First-principles data

formula, space group, method, remark, result
hexagonal NdZnIn, P63/mmc, r2SCAN, -, bulk resistivity times mean free path along the axis where the product is largest 45.4 ×10⁻¹⁶ Ω m²
tetragonal Y2CoZnC, P4/mmm, r2SCAN, -, Y 4d contribution to N(E_F) in states per eV per Y atom 0.60; Co 3d contribution to N(E_F) in states per eV per Co atom 0.60; Zn 3d contribution to N(E_F) in states per eV per Zn atom 0.010; C 2p contribution to N(E_F) in states per eV per C atom 0.17
monoclinic Ti5Nb2Mo2, C2/m, r2SCAN, -, avg. Bader vol. (Ti) 12.7 Å3; avg. Bader vol. (Nb) 20.4 Å3; avg. Bader vol. (Mo) 23.7 Å3
SrPd2Ge2, I4/mmm, r2SCAN, -, mean atoms-in-molecules (AIM) charge on Sr 1.42 e; mean atoms-in-molecules (AIM) charge on Pd -0.58 e; mean atoms-in-molecules (AIM) charge on Ge -0.13 e
LaZnSn, P63/mmc, r2SCAN, -, density of electronic states at ε_F 0.15 per eV per atom
orthorhombic Ba2GaSbS5, Pnma, r2SCAN+rVV10, -, shear modulus G 19.8 GPa; Young modulus 49.7 GPa; Poisson's ratio 0.26; calculated density 4.31 g/cm3; bulk modulus 33.6 GPa; elastic anisotropy index Aᵁ 0.58
orthorhombic Nb3Ni, Cmmm, r2SCAN, -, unscreened Drude plasma frequency ħω_p 6.11 eV; lowest principal unscreened plasma frequency 4.99 eV; lowest plasmon energy 16.13 eV; plasmonic figure of merit −ε′/ε″ at 633 nm 0.59; solar absorptance α_s (opaque) 31 %; luminous transmittance T_lum for a 10 nm thin film 20 %
ErBiI6, C2, HSE06, 4f levels left out, calculated band gap 3.47 eV
Ba3Ga2SnSi, Imm2, r2SCAN, -, DOS at E_F with SOC 0.33 per eV per atom
monoclinic CrRuSb6, C2/m, r2SCAN+rVV10, -, avg. Bader vol. (Cr) 13.8 Å3; avg. Bader vol. (Ru) 19.7 Å3; avg. Bader vol. (Sb) 28.7 Å3
Co24Ni5, I-43m, r2SCAN, -, mean atomic volume 10.9 Å^3/atom
Co2P2O7, P-1, r2SCAN+U, -, ⟨μ_spin(Co)⟩ including induced moments 3 Bohr magnetons